compound, symmetry, system, expt., functional, remark, B_0 [GPa]
hexagonal zinc telluride, P63mc, -, "ZnTe (zincblende, F-43m): bulk modulus 51 GPa", PBE, -, 50
In3Al4P4As3, R3m, -, -, GFN1-xTB (tight binding), -, 64
ordered Sn0.2Si0.8C, P3m1, -, -, PET-OMat-S (machine-learned potential), -, 179
ordered Sr0.5Ca0.5O, R-3m, -, -, LDA, -, 115
InAl2As2Sb, Imm2, -, -, PET-OMAD-S (machine-learned potential), -, 56
wurtzite GaN, P63mc, -, "bulk modulus 194 GPa (hexagonal, Voigt average of measured single-crystal stiffnesses)", LDA, -, 199
InLiO, P4/mmm, -, -, SevenNet-l3i5 (machine-learned potential), -, 85
Cu6ZnBi, Pmm2, -, -, PET-OMat-S (machine-learned potential), doubtful: it relaxed to a cell whose proportions differ from the given one's by over 8%, 92
Zr3Fe4Sb2, P-62m, -, -, MACE-MPA-0 (machine-learned potential), -, 115
AuAl2 (gold dialuminide), P-3m1, -, -, PET-OMat-S (machine-learned potential), -, 97
Pb2ZrGeO6, Amm2, -, -, SevenNet-l3i5 (machine-learned potential), -, 78
Sr2TiPbO6, P4/mmm, -, -, PBE, -, 133
Sr2MnVO6, P4/mmm, -, -, SevenNet-l3i5 (machine-learned potential), -, 133
PtPdGeSi, Pmn21, -, -, PET-OMat-S (machine-learned potential), -, 145
NiAl2, I4/mmm, -, -, PBEsol, -, 134
Ti3Zn, Pm-3m, on the lattice of Ti3Au, -, r2SCAN, -, 100
LaPdSb2, P4/nmm, -, -, PET-OMat-S (machine-learned potential), -, 62
MgGeN2 (magnesium germanium nitride), R3m, -, -, PW91, -, 121
Pd, Fm-3m, -, bulk modulus 180.8 GPa (fcc), PBE, -, 166
KBiO2, R-3m, -, -, LDA, -, 83
CsCl-type LiHg, Pm-3m, -, -, r2SCAN, -, 36
In2AlP2As, P3m1, -, -, PET-MAD-S 1.6 (machine-learned potential), -, 66
Fe3CoPt8, P2/m, -, -, EAM (force field), not the ground state, 258
B2 RuHf, Pm-3m, -, -, LDA, -, 228
ordered Ge0.9Si0.1, I-4m2, -, -, Tersoff (force field), -, 78
TiGe, Fm-3m, -, -, MACE-MPA-0 (machine-learned potential), -, 128
ordered Ge0.5Si0.5O2, Cmmm, -, -, MACE-MPA-0 (machine-learned potential), -, 246
ordered HfS1.75Se0.25, P3m1, -, -, MACE-MPA-0+D3(BJ) (machine-learned potential), -, 43
Ir2PtRuSi4, Pm, -, -, SevenNet-l3i5 (machine-learned potential), -, 197
Ga2AlPAs2, P3m1, -, -, GFN1-xTB (tight binding), -, 56
RuCu3Al8, C222, -, -, PET-MAD-S 1.6 (machine-learned potential), -, 112
Co2Ni2GeSi3, Pm, -, -, SevenNet-l3i5 (machine-learned potential), -, 170